Task: estimate the HSE06 result for a neutral S vacancy (next to 1 As and 2 In) in a sheet of InAsS3 (20-atom cell) (remark: doubtful).
Answer: ionization energy 5.84 eV

Task: estimate the r2SCAN result for a neutral Cu vacancy in Nb3Cu (space group P4/nmm) (32-atom cell).
Answer: average outward displacement of the defect's nearest neighbors -0.008 Å and maximum change in position of a host atom 0.083 Å